DFT results

Within RPBE on rescaled PBEsol geometries, the Cl adatom on the (111) surface of Cu in Fm-3m, no. 225 (unreconstructed stepped (557) surface with 12.4 Å wide terraces and close-packed A-type steps ({100}-type microfacets), one Cl every 7.6 Å along the step direction) (remark: not checked against measurements) is found to have an energetic preference for the best step site over the best terrace site (positive for accumulation at steps) of 0.38 eV, a change in step energy per unit length on moving Cl from the terrace to the step of -49 meV/Å, a base-10 logarithm of the occupation of the most favourable step site relative to the most favourable terrace site (dilute Boltzmann approximation, 25 °C) of 6.5, a base-10 logarithm of the occupation of the most favourable step site relative to the most favourable terrace site (dilute Boltzmann approximation, 200 °C) of 4.1 and a base-10 logarithm of the occupation of the most favourable step site relative to the most favourable terrace site (dilute Boltzmann approximation, 400 °C) of 2.9.
Within PBEsol, the Ag impurity on the (111) surface of Pt in Fm-3m, no. 225 ((332) vicinal, no reconstruction, step B (close-packed, triangular microfacet), 12.8 Å terraces, 1 Ag/8.3 Å of step) (remark: not checked against measurements) is found to have an energetic preference for the best step site over the best terrace site (positive for accumulation at steps) of 0.31 eV, a change in step energy per unit length on moving Ag from the terrace to the step of -37 meV/Å, a base-10 logarithm of the occupation of the most favourable step site relative to the most favourable terrace site (dilute Boltzmann approximation, 25 °C) of 5.2, a base-10 logarithm of the occupation of the most favourable step site relative to the most favourable terrace site (dilute Boltzmann approximation, 200 °C) of 3.3 and a base-10 logarithm of the occupation of the most favourable step site relative to the most favourable terrace site (dilute Boltzmann approximation, 400 °C) of 2.3.
Within r²SCAN+rVV10 on rescaled PBEsol geometries, the Cu impurity on the (0001) surface of Ru in P63/mmc, no. 194 ((01-19) vicinal surface, no reconstruction, A/B step alternation, avg. terrace width 10.5 Å, B step (close-packed edge, triangular microfacet), 1 Cu per 8.1 Å of step length) (remark: not checked against measurements) is found to have an energetic preference for the best step site over the best terrace site (positive for accumulation at steps) of 0.17 eV, a change in step energy per unit length on moving Cu from the terrace to the step of -21 meV/Å, a base-10 logarithm of the occupation of the most favourable step site relative to the most favourable terrace site (dilute Boltzmann approximation, 25 °C) of 2.8, a base-10 logarithm of the occupation of the most favourable step site relative to the most favourable terrace site (dilute Boltzmann approximation, 200 °C) of 1.8 and a base-10 logarithm of the occupation of the most favourable step site relative to the most favourable terrace site (dilute Boltzmann approximation, 400 °C) of 1.2.
The Cd impurity on the (111) surface of Ni in Fm-3m, no. 225 ((332) vicinal, no reconstruction, step B (close-packed, triangular microfacet), 11.3 Å terraces, 1 Cd/7.3 Å of step) was studied in RPBE on rescaled PBEsol geometries (remark: not checked against measurements), where its energetic preference for the best step site over the best terrace site (positive for accumulation at steps) equals 0.33 eV, its change in step energy per unit length on moving Cd from the terrace to the step equals -44 meV/Å, its base-10 logarithm of the occupation of the most favourable step site relative to the most favourable terrace site (dilute Boltzmann approximation, 25 °C) equals 5.6, its base-10 logarithm of the occupation of the most favourable step site relative to the most favourable terrace site (dilute Boltzmann approximation, 200 °C) equals 3.5 and its base-10 logarithm of the occupation of the most favourable step site relative to the most favourable terrace site (dilute Boltzmann approximation, 400 °C) equals 2.5.
The Cu impurity on the (110) surface of Mo in Im-3m, no. 229 ((5 4 -1) vicinal without reconstruction, 11.5 Å wide terraces separated by steps running along [1-11], Cu–Cu spacing 8.1 Å parallel to the steps) was studied in PBEsol (remark: not checked against measurements), where its energetic preference for the best step site over the best terrace site (positive for accumulation at steps) equals 0.32 eV, its change in step energy per unit length on moving Cu from the terrace to the step equals -39 meV/Å, its base-10 logarithm of the occupation of the most favourable step site relative to the most favourable terrace site (dilute Boltzmann approximation, 25 °C) equals 5.4, its base-10 logarithm of the occupation of the most favourable step site relative to the most favourable terrace site (dilute Boltzmann approximation, 200 °C) equals 3.4 and its base-10 logarithm of the occupation of the most favourable step site relative to the most favourable terrace site (dilute Boltzmann approximation, 400 °C) equals 2.4.